DFT results

Compound  Space group  Theory  Result
Ge2Si5H2  Cm  r²SCAN+D4  density 2.57 g/cm^3; energy relative to competing phases 37 meV per atom
monoclinic Mn<sub>3</sub>Ni<sub>9</sub>Cd<sub>8</sub>In  Pm, No. 6  r2SCAN meta-GGA  density 8.12 g/cm^3; energy relative to competing phases 136 meV per atom; cohesive energy per atom 2.97 eV per atom; density of states at the Fermi energy 0.37 per eV per atom
monoclinic Er<sub>3</sub>CoI<sub>3</sub>  P2<sub>1</sub>/m, No. 11  r²SCAN+rVV10  density 7.52 g/cm^3; energy relative to competing phases -6 meV per atom; density of states at the Fermi energy 0.34 per eV per atom
hexagonal NaMo<sub>3</sub>Se<sub>3</sub>  P6<sub>3</sub>/m, No. 176  r²SCAN+rVV10  density 6.28 g/cm^3; energy relative to competing phases -29 meV per atom; cohesive energy per atom 4.63 eV per atom